Simulation summary

anatase HfO2, (001) facet, 7.9 Å slab / PW91 / computed electronic band gap: 3.64 eV; vs lab value: HfO2 (phase not stated): band gap 6.0 eV (gate oxide)